First-principles data

HSE12s+SOC run on RuW4V5 (101) (P4/mmm, #123), film thickness 8.9 Å finished: work function Φ = 3.82 eV
WC run on Pb3SSeTe (110) (P21/m, #11), film thickness 7.7 Å (remark: doubtful: it includes the strain energy of another functional's geometry) finished: E_surf = 0.32 J/m²
SevenNet-l3i5 (machine-learned potential) run on LaRuCo2 (R3m) finished: E_form = -0.13 eV per atom
HSE06 run on AgYSe2 (11-20) (P-3m1, #164), film thickness 4.0 Å finished: mean nearest-neighbour (NN) spacing = 2.746 angstrom, distance between the top and bottom atomic planes of the slab = 2.564 angstrom, shortest interatomic distance d_min = 2.735 angstrom